crystal; symmetry; case; theory; result
Li2TaNbO6; R3, rhombohedral; +2.4% axial strain in the [0001] direction; MACE-MPA-0 (machine-learned potential); volume 11 Å³/atom
InScNP; P3m1, trigonal; -; LDA; "elastic constant C13 63.52 GPa; elastic constant C33 144.7 GPa; elastic constant C44 21.43 GPa"